| formula | space group | method | mean atomic volume [Å^3/atom] |
|---|---|---|---|
| GeSi5 | No. 13 | r2SCAN | 20.5 |